Calculated properties

With PET-MAD-S 1.6 (machine-learned potential), we obtain for the (11-20) surface of TiWC (space group P3m1) (6.0 Å film) a surface energy per unit area of 3.72 J m⁻².
Calculations on a (100) slab of CoAuSi2 (space group Pmn21) (3.5 Å thick film) with vdW-DF-cx (remark: doubtful: it includes the strain energy of another functional's geometry) yield a surface energy per unit area of 1.70 J m⁻².
Calculations on a (11-20) slab of Ta2Nb2CN3 (space group P3m1) (6.0 Å thick film) with r2SCAN (remark: doubtful: it includes the strain energy of another functional's geometry) yield a surface energy per unit area of 3.04 J m⁻².
Calculations on a (0001) slab of CrSi2-type TaGe2 (9.1 Å thick film) with vdW-DF-cx (remark: doubtful: it includes the strain energy of another functional's geometry) yield a surface energy per unit area of 2.15 J m⁻².
With MACE-MPA-0 (machine-learned potential), we obtain for a (100) slab of tetragonal YOCl (3.9 Å thick film) a surface energy per unit area of 0.35 J m⁻².
Calculations on a (11-20) slab of Li3Sb (space group P63/mmc) (9.1 Å thick film) with LDA yield a surface energy per unit area of 0.64 J m⁻².
Calculations on a (11-20) slab of Al4P2AsSb (space group R3m) (10.1 Å thick film) with LDA (remark: doubtful: it includes the strain energy of another functional's geometry) yield a surface energy per unit area of 0.80 J m⁻².
With rev-vdW-DF2, we obtain for a (001) slab of tetragonal WSi2 (space group I4/mmm) (7.8 Å thick film) (remark: doubtful: it includes the strain energy of another functional's geometry) a surface energy per unit area of 2.66 J m⁻².
Calculations on a (100) slab of ordered Sc0.6In0.4N (space group C2/m) (18.4 Å thick film) with PET-MAD-S 1.6 (machine-learned potential) yield a surface energy per unit area of 2.60 J m⁻².
Calculations on a (111) slab of TaRu3 (space group Pm-3m) (8.9 Å thick film) with r2SCAN (remark: doubtful: it includes the strain energy of another functional's geometry) yield a surface energy per unit area of 2.46 J m⁻².
Calculations on the (010) surface of WMoSi4 (space group Pmmn) (7.9 Å film) with PBE yield a surface energy per unit area of 2.36 J m⁻².
Calculations on a (100) slab of ordered Zr0.5Ti0.5O2 (space group I-4m2) (3.9 Å thick film) with SevenNet-l3i5+D3(BJ) (machine-learned potential) yield a surface energy per unit area of 0.79 J m⁻².
With TPSS, we obtain for a (11-20) slab of TiSi3C4 (space group P3m1) (7.8 Å thick film) (remark: doubtful: it includes the strain energy of another functional's geometry) a surface energy per unit area of 2.20 J m⁻².
Calculations on a (100) slab of tetragonal YOF (9.5 Å thick film) with r2SCAN yield a surface energy per unit area of 1.19 J m⁻².
Calculations on a (11-20) slab of Ag2Cu3Cl4Br (space group R3m) (3.9 Å thick film) with LDA (remark: doubtful: it includes the strain energy of another functional's geometry) yield a surface energy per unit area of 0.19 J m⁻².
Experimentally, Al2O3 (phase not stated) has a mean surface energy of 0.905 J/m² (polycrystal). Calculations on a (010) slab of Rh2O3(II)-type Al2O3 (9.6 Å thick film) with MACE-MPA-0 (machine-learned potential) yield a surface energy per unit area of 1.94 J m⁻².